Cs2I6Sn (space group Fm-3m, No. 225); HSEsol; theoretical direct gap Eg,dir: 0.629 eV
CoEr4Si12 (space group Im-3m, No. 229); DFT (PBE); unit-cell parameter a: 8.234 Å